## Mn2InCr3Se8 (R-3m)
HSE06 hybrid DFT results
computed least direct gap: 1.49 eV

## Sc4CSeS2 (P2/m)
r2SCAN meta-GGA results
shear modulus: 76.5 GPa
Young's modulus: 186 GPa
Poisson ratio: 0.22
density: 4.04 g/cm³
hydrostatic bulk modulus: 109 GPa
universal anisotropy index: 0.16

## Ir2SmP2 (P4/nmm, #129)
r2SCAN meta-GGA results
elastic constant (C11): 281 GPa
elastic constant (C12): 165 GPa
elastic constant (C13): 142 GPa
elastic constant (C33): 334 GPa
elastic constant (C44): 91.4 GPa
elastic constant (C66): 104 GPa

## RuPdO4 (Cmmm, #65)
HSE06 hybrid DFT results
computed band gap: 0.64 eV

## RbLi2(NH2)3 (Cmcm)
r2SCAN+rVV10 shifted to the HSE06 gap results
onset of direct absorption at 1 per μm: 3.54 eV
computed onset above band gap: 0.02 eV
onset of direct absorption at 10 per μm: 5.92 eV
direct absorption at 589 nm: 0.00 per μm
efficiency of an ideal solar cell 0.5 μm thick by direct absorption: 1.1 %

## KBS4O14 (Cc, #9)
r2SCAN meta-GGA results
electrons per atom (filled shells, K 3p): 6.0
band centre from the valence band top (filled shells, K 3p): -9.84 eV
electrons per atom (filled shells, B 2p): 1.1
band centre from the valence band top (filled shells, B 2p): -7.45 eV
electrons per atom (filled shells, S 3p): 1.4
band centre from the valence band top (filled shells, S 3p): -6.41 eV

## AlIr2TiCa (I-4m2, #119)
r2SCAN meta-GGA results
colour CIELAB (L*): 74
colour CIELAB (a*): 4
colour CIELAB (b*): -3
colour CIELAB (C*): 5

## IrK2CsO4 (I4/mmm, #139)
HSE06 hybrid DFT results
computed band gap: 1.64 eV